DFT-PBEsol run on Y2SiWO8 [I-4] finished: calculated energy gap = 2.9 eV
HSE03 run on BiSb3SeTe5 [Cm], -3% isotropic strain within the (001) plane finished: calculated energy gap = 0.4 eV
GFN1-xTB (tight binding) run on anatase titanium dioxide, +1.5% isotropic strain within the (100) plane finished: calculated energy gap = 1.7 eV; vs experimental value: unstrained TiO2 (anatase, I41/amd): band gap = 3.3 eV
HSE06@PBE run on NbTaO5 [P2_1/m] finished: calculated energy gap = 3.7 eV
hybrid DFT (HSE06) run on ZnSn2SeTe2 [P3m1] finished: calculated energy gap = 0.5 eV
DFT-PBE run on GaYSrO4 [I4mm], 16 GPa finished: calculated energy gap = 3.7 eV
HSE06+D3(BJ) run on Al2NCl, 2D sheet finished: calculated energy gap = 3.4 eV
GW (G0W0 from PBE) run on NiNa2O2 [Immm] finished: calculated energy gap = 2.2 eV